Computed values

a bilayer of H-WSeTe (Se-W-Te from the bottom) on H-WSeTe (Te-W-Se from the bottom) in AbA BaB stacking, sites lettered from the bottom, anions in capitals by HSE06 on r2SCAN+rVV10 geometries (remark: not checked against measurements) -> computed bandgap energy 1.38 eV
tetragonal perovskite barium titanate, Bi_Ba center by DFT-HSE06 (remark: the perfect host is probably unstable at 0 K; a further charge may be stable) -> most positive stable charge state 1 e, lowest stable charge state 0.00 e